PdSnS4 (C2/m); r2SCAN+rVV10; distance to the convex hull: 37 meV per atom; E_coh per atom: 3.76 eV/atom; density: 4.74 g/cm3; formation energy per atom including spin-orbit coupling: -0.393 eV/atom
zircon-type erbium(III) phosphate, interstitial O; r2SCAN with HSE06 band edges; zero-phonon line (ZPL) for electron capture at q = 0: 4.35 eV; structural relaxation energy after a defect of charge 0 captures an electron: 3.81 eV; average vibrational quantum for electron capture by a centre of charge 0: 103 meV; lower limit of the Huang-Rhys parameter for electron capture at q = 0: 36.9; classical CC-diagram barrier to nonradiative electron trapping by a defect of charge 0: 0.02 eV
BiMg2O2(PO4) (Pnma), Ho on Bi's site; r2SCAN with HSE06 band edges; PL FWHM (300 K, electron capture, initial charge +1): 0.64 eV
chalcopyrite magnesium silicon diphosphide, interstitial H, growth conditions most conducive to defect formation; r2SCAN with HSE06 band edges; defect formation energy at the valence band maximum (q = +1): 0.33 eV; defect formation energy at the valence band maximum (q = -1): 3.43 eV
Zn₃P₂S₈ (P4̄n2), Cu on the Zn site, Wyckoff position 2a (0, 0, 0); r2SCAN with HSE06 band edges (remark: further charges may be stable); ε(0/-) − E_v: 0.90 eV; E_c − ε(0/-): 2.56 eV
Ti₅NbC₆ (C2/m), neutral vacant C site, 4i, frac. coords. 0.25 0 0.75, μ_C at the C-rich limit; DFT (r2SCAN); formation energy before relaxation: 1.44 eV; total moment difference (final − initial): 0.0 μB
SrGa₄O₇ (C2/c), Sr diffusing interstitially, ion charge: 2, path: the easiest; r2SCAN on a learned potential's paths; activation barrier for hopping: 0.48 eV
(0001)-oriented Be₂(BO₃)F surface (R3̄c), terminated by half a layer of F over Be; DFT (r2SCAN); change in distance of the outermost F atoms from the slab midplane on relaxation: -0.01 Å